Calculated properties

When V3C2N (Immm, No. 71) (biaxially strained by +1.5% in the (001) plane) is calculated with GFN1-xTB (tight binding), the lowest optical phonon at the zone centre (negative if imaginary) is 164.5 cm⁻¹.
When Cs2SnS2O8 (R-3m, No. 166) is calculated with GGA-PBEsol, the lowest optical phonon at the zone centre (negative if imaginary) is -29.91 cm⁻¹, the mean electronic relative permittivity is 3.219, the long-wavelength refractive index (mean over directions) is 1.794 and the birefringence (extraordinary less ordinary index) is -0.103.
When Hg3ZnS3Se (P3m1) is calculated with Stillinger-Weber (force field), the lowest optical phonon at the zone centre (negative if imaginary) is 36.18 cm⁻¹.
We ran r²SCAN on ordered Ir3Si0.5Ge0.5 (I-42m, No. 121) and found that its lowest optical phonon at the zone centre (negative if imaginary) is 59.18 cm⁻¹.
We ran EAM (force field) on Mo2Co3Pt (P-6m2, No. 187) and found that its lowest optical phonon at the zone centre (negative if imaginary) is 42.84 cm⁻¹.
We ran r²SCAN on NaBaAgPbSe4 (I-4, No. 82) and found that its lowest optical phonon at the zone centre (negative if imaginary) is 34.70 cm⁻¹.
When 3R-ScCuO2 (biaxially strained by +1.5% in the (11-20) plane) is calculated with MACE-MPA-0 (machine-learned potential), the lowest optical phonon at the zone centre (negative if imaginary) is 122.0 cm⁻¹.
We ran PET-OMAD-S (machine-learned potential) on GeSbAs2 (Cm) and found that its lowest optical phonon at the zone centre (negative if imaginary) is 81.47 cm⁻¹.
We ran r²SCAN on Ga2AlP3 (I-4m2, No. 119) (under 6 GPa pressure) and found that its lowest optical phonon at the zone centre (negative if imaginary) is 101.5 cm⁻¹, its mean lattice thermal conductivity at 300 K is 60.56 W/(m K), its lattice thermal conductivity across the c axis at 300 K is 64.62 W/(m K) and its mean lattice thermal conductivity at 300 K with a single isotope of each element is 62.45 W/(m K).
When Sr2Ir3Au (R-3m, No. 166) is calculated with GGA-PBEsol, the lowest optical phonon at the zone centre (negative if imaginary) is 69.23 cm⁻¹.
When ordered Co2Ge0.5Si0.5 (P4/mmm, No. 123) (constrained to the Pt4GeSi lattice) is calculated with GGA-PBEsol, the lowest optical phonon at the zone centre (negative if imaginary) is -53.04 cm⁻¹.
We ran r²SCAN on AgTlSe (Pnma) (-0.8% biaxial strain in the (010) plane) and found that its lowest optical phonon at the zone centre (negative if imaginary) is 22.44 cm⁻¹.
When BaAl2Sn2 (I4/mmm, No. 139) is calculated with HSE (remark: doubtful: it relaxed to a cell whose proportions differ from the given one's by over 8%), the lowest optical phonon at the zone centre (negative if imaginary) is 53.57 cm⁻¹.
We ran SOGGA11 on ordered Zn0.5Hg0.5Se (Cm, No. 8) (uniaxial [001] strain of +2%) and found that its lowest optical phonon at the zone centre (negative if imaginary) is 25.56 cm⁻¹.
When ordered PbSe0.5Te0.5 (R-3m, No. 166) is calculated with PET-OMat-S (machine-learned potential), the lowest optical phonon at the zone centre (negative if imaginary) is 11.65 cm⁻¹.
When RuPt2Al4 (R-3m, No. 166) (uniaxial [0001] strain of -2%) is calculated with PET-OMAD-S (machine-learned potential), the lowest optical phonon at the zone centre (negative if imaginary) is 95.26 cm⁻¹.